We ran r2SCAN meta-GGA on Ag$_5$In (#189) and found that its shear modulus is 26.7 GPa, its Young's modulus is 73.4 GPa, its Poisson ratio is 0.37, its density is 10.1 g/cm³, its hydrostatic bulk modulus is 97.4 GPa and its universal anisotropy index is 0.48.

When Zr$_6$ZnGa$_5$ (#71) is calculated with r2SCAN meta-GGA, the mean Bader charge (Zr) is 1.00 e, the mean Bader charge (Zn) is -0.80 e and the mean Bader charge (Ga) is -1.04 e.